Calculations on Na-substituted ZnSe (F-43m, Zn-site dopant fraction 6.25%, dopant concentration 1.4×10²¹ cm⁻³) (periodic array of neutral dopants, at the undoped r2SCAN lattice) with DFT-r2SCAN (remark: the same calculation in HSE06 missed its lab check) yield a change from spin-orbit coupling in the optical effective mass (undoped host with as many holes in rigid bands) of 26 %.
With LAK with a full core hole on r²SCAN geometries, we obtain for an O atom (neighbours Ga at 1.88 Å (which has 4 O), In at 2.13 Å (5 O), In at 2.17 Å (6 O); 2.78 Å from the defect) at an O vacancy (charge +2; the missing O was bonded to 2 In, 1 Ga and 1 Zn; nearest metals In at 2.0 Å, Zn at 2.0 Å, In at 2.4 Å, Ga at 2.6 Å and Ga at 3.6 Å) in amorphous In-Ga-Zn oxide (In:Ga:Zn = 2:3:1) (remark: such values missed their lab check; a learned potential made the glass) a shift of the onset of the O K-edge absorption (relative to the same atom without the defect) of -0.48 eV and a shift of the centroid of the O K-edge absorption (relative to the same atom without the defect) of -0.13 eV.
Calculations on a surface W atom (bonded to 10 W, and to 3 C and N of the adsorbate; level with the adsorbate-free surface's top heavy atom) beside intact adsorbed benzotriazole on clean W(110) surface (coverage 0.88 per nm²) with PBEsol ΔSCF on r²SCAN+rVV10 geometries (remark: its lab check passed, but had no case like this) yield a core-level W 4f7/2 binding energy (from the Fermi level, calibrated to one measured line) of 31.35 eV and a core-level W 4f7/2 binding-energy shift (relative to the substrate's own line) of -0.04 eV.
Calculations on (Sr, Ta) co-doped monoclinic Hf0.5Zr0.5O2 (P21/c) with 3.12% Sr and 6.25% Ta on the cation sites (stress-free, one quasi-random Zr15Hf14Ta2SrO64 cell) with r²SCAN+rVV10 yield a density of 7.981 g/cm³ and an effective polar phonon frequency of 340 cm-1.
Calculations on gaseous Mn(OH)(acac)⁺ (quintet, cation of: (acetylacetonato)(hydroxo)manganese) with ωB97X-D3(BJ) yield a zero-point energy of 3.444 eV.
With HSE06-D3(BJ)//r²SCAN+rVV10, we obtain for the reaction Zr* + 4 F* + Si(CH3)3(OCH3)(g) → Zr vacancy + ZrF3(OCH3)(g) + SiF(CH3)3(g) at a top Zr atom (originally bonded to 6 F; already out on the surface, 6.4 Å from its lattice site) on fluorinated monoclinic ZrO2(-111), with 18.0 F per nm² (in a rebuilt form of the surface, 1.33 nm² cell) (remark: r2SCAN+rVV10 missed its lab check on which materials etch; the surface has many rebuilt forms, and lower ones may exist; the surface is metastable, as it has a lower form) an overall reaction energy per atom removed of 2.27 eV.
With r²SCAN ΔSCF on r²SCAN+rVV10 geometries, we obtain for a Mo atom (in a molecule with no bond to the surface; bonded to 4 N) of intact adsorbed Mo(NtBu)2(NMe2)2 on Si3N4(0001) (β phase, NH2: 6.0 nm⁻², NH: 6.0 nm⁻²) (coverage 0.67 per nm²) (remark: its lab check passed, but had no case like this; its calibration, in a metal, may not carry over; less sure for a transition metal in a compound) a core-level Mo 3d5/2 binding energy (from the vacuum level of the adsorbate-free surface, calibrated to one measured line) of 234.68 eV.
Calculations on the band of the skeletal bend at C bonded to O, two Ru and W (mixed with the W-C stretch of C bonded to O and W; the 2nd highest in wavenumber of 3 such; one mode per cell) at the reacting site after the step W(CO)6 → W(CO)5* + CO* on clean Ru(0001) surface (1.0 nm² cell) with rev-vdW-DF2 (remark: such values missed their lab check in r2SCAN+rVV10; the product may have lower forms) yield a harmonic wavenumber of 381 cm-1.
With r²SCAN+rVV10, we obtain for the etch step (*Ge)2SiCl2 + Cl(g) → (*Ge)SiCl3 + *Ge• (Cl• breaking the Si-Ge back bond, from the Si side; once the site has reacted with 1 Cl2) on Si0.5Ge0.5(100) 2×1 with a single Cl bonded to each dimer atom (at a site where one Si atom starts bonded to Cl at 2.03, Cl at 2.09, Ge at 2.37, Ge at 2.43 Å, 1.22 nm² cell) (remark: includes the strain of a crowded layer; one random arrangement of the alloy; the path was followed in a higher electronic state) a length of the new Si-Cl bond in the product of 2.04 Å.
Calculations on the gas-phase dissociative ionization e⁻ + Hf(EtCp) → Hf⁺ + EtCp + 2 e⁻ with CCSD(T)//ωB97X-D3(BJ) (remark: not checked against measurements; spin-contaminated; an atom's spin-orbit lowering may be too small) yield a thermochemical threshold energy at 0 K of 10.78 eV.
With r²SCAN+rVV10, we obtain for layered hexagonal phase of AlN containing boron at 4.17% and gadolinium at 4.17% of the cation sites, constrained to stay flat (stress-free, one quasi-random Al44B2Gd2N48 cell) an effective coordination number of N of 4.0 and a mean bond length of N of 1.905 Å.
Calculations on the aqueous SnF3-OSn(OH)3 + HF + H3O⁺ reaction (Sn–O cleavage, SnO2 cluster model) (3 further explicit waters, etchant at 1 mol/L, its parts already together, a path on which the metal first binds the new group) with ωB97M-V/SMD//B3LYP-D4 (remark: this method missed its lab check; the metal has fewer neighbors than in many solids, so may react far more easily than its film; the metal may hold too few waters; ωB97M-V's barriers on metals are below measured ones; forms with a further bridge, which can be much lower, were left out) yield a gas-phase electronic part of the Gibbs energy barrier at 25 °C of -1.5 kJ/mol, a continuum solvation part of the Gibbs energy barrier at 25 °C of 70.7 kJ/mol, a zero-point part of the Gibbs energy barrier at 25 °C of -6.2 kJ/mol, a thermal enthalpy part of the Gibbs energy barrier at 25 °C of 1.8 kJ/mol and an entropic (-TΔS) part of the Gibbs energy barrier at 25 °C of -4.6 kJ/mol.